Computed values

| formula | system | theory | remark | energy to desorb the etch product [eV] |
|---|---|---|---|---|
| bare α-Al2O3(0001) | reaction AlCl3(PEt3)2* + 3 H* (on O) → Al vacancy holding 3 H + AlCl3(PEt3)2(g) at a top Al atom (originally bonded to 3 O), 1.37 nm² cell | ωB97M-V//r2SCAN+rVV10 | not checked against measurements; a state may be metastable; crowded by its periodic images | 2.84 |
| fluorinated (110) face of rutile-phase SnO2 carrying 9.3 fluorine atoms per square nanometer | reaction Sn(SCH3)3* + F* → Sn vacancy + SnF(SCH3)3(g) at a top Sn atom (originally bonded to 5 O and 1 F), 1.29 nm² cell | rev-vdW-DF2//r2SCAN+rVV10 | not checked against measurements; a state may be metastable; sensitive to the slab's thickness | 3.18 |
| (01-12) surface of α-AlF3 at its hexacoordinate site | reaction Al(NMe3)2* + 3 F* → Al vacancy + AlF3(NMe3)2(g) at a top Al atom (originally bonded to 6 F), 1.92 nm² cell | HSE06-D3(BJ)//r2SCAN+rVV10 | not checked against measurements; a state may be metastable | 3.60 |
| unfunctionalized hexagonal La2O3(0001) | reaction LaCl3(NH3)* + 3 H* (on O) → La vacancy holding 3 H + LaCl3(NH3)(g) at a top La atom (originally bonded to 6 O), 1.20 nm² cell | rev-vdW-DF2//r2SCAN+rVV10 | not checked against measurements; a state may be metastable; the last uptake includes an O atom's return to its site | 4.13 |